Calculated properties

| formula | system | theory | remark | result |
|---|---|---|---|---|
| unpassivated a-HfO$_{2}$ slab without adsorbates | reaction MoO2Cl2 → MoO2Cl* + Cl* at a full inhibitor layer of aniline (bound by aniline → C6H6N* + H*; 1.7 per nm²), simulation cell cross-section 1.19 nm² | r²SCAN+rVV10 | not checked against measurements; in the adsorbed product the ligand only bridges to the surface; one patch of a glass that a learned potential made | energy of the adsorbed products relative to the separated reactants -1.13 eV |
| clean (100)-oriented TiN surface | reaction Mo(CO)6 → Mo(CO)5* + CO* at a full inhibitor layer of hexafluoroacetylacetone (enol) (bound by Hhfac → C5HO2F6* + ½ H2; 2.8 per nm²), simulation cell cross-section 1.78 nm² | optB88-vdW//r²SCAN+rVV10 | not checked against measurements; from a constrained structure, not a true saddle | E$_{TS}$ relative to the separated reactants 4.53 eV; inhibitor-induced shift in transition-state energy (inhibited minus uninhibited surface, each at its best site) 5.35 eV |